HSE run on Sr2Au2PAs in P-6m2, No. 187 (remark: doubtful: it includes the strain energy of another functional's geometry) finished: ΔEf = -1.0 eV per atom
HSE run on Li3AgCd2Ge2Se6Te2 in P1, No. 1 finished: ΔEf = -0.7 eV per atom
AM05 run on BaAu3Si (barium gold silicide) in P4/nmm, No. 129 (remark: doubtful: it includes the strain energy of another functional's geometry) finished: ΔEf = -0.6 eV per atom
vdW-DF-C09 run on Ag2Au2GeSb3 in P4/mmm, No. 123 (remark: doubtful: it includes the strain energy of another functional's geometry) finished: ΔEf = 0.2 eV per atom
GGA-PBEsol run on Na2LiRhH6 (sodium lithium rhodium hydride) in Fm-3m, No. 225 finished: ΔEf = -0.4 eV per atom
SCAN+rVV10 run on intermetallic NbW3Mo8 in Cmmm, No. 65 (remark: doubtful: it includes the strain energy of another functional's geometry) finished: ΔEf = 0.0 eV per atom
GGA-PBEsol run on TlHgInBrCl5 in P1 finished: ΔEf = -0.9 eV per atom
vdW-DF3-opt2 run on intermetallic Ir3PtGa4 in P4/mmm, No. 123 (remark: doubtful: it includes the strain energy of another functional's geometry) finished: ΔEf = -0.4 eV per atom
GGA-PBEsol run on intermetallic Cu8In in Immm, No. 71 finished: ΔEf = 0.0 eV per atom
MACE-MPA-0 (machine-learned potential) run on BaSr2Au3Zn6Ga3 in Fmm2, No. 42 finished: ΔEf = -0.4 eV per atom
AM05 run on intermetallic MnCuGa in P-6m2, No. 187 (remark: doubtful: it includes the strain energy of another functional's geometry) finished: ΔEf = 0.0 eV per atom
HSE run on α-tellurium dioxide in P4_12_12, No. 92 (remark: doubtful: it includes the strain energy of another functional's geometry) finished: ΔEf = -1.0 eV per atom [experiment: formation enthalpy = -324.8 kJ/mol]
GGA-PBEsol run on Sc3Te in Cmcm finished: ΔEf = -0.7 eV per atom
MACE-MPA-0 (machine-learned potential) run on indium niobate (InNbO4) in C2/m, No. 12 finished: ΔEf = -2.3 eV per atom
SG4 run on La8N2P4BiSb in Amm2, No. 38 (remark: doubtful: it includes the strain energy of another functional's geometry) finished: ΔEf = -1.4 eV per atom
r²SCAN run on BaMgGe in P213 finished: ΔEf = -0.6 eV per atom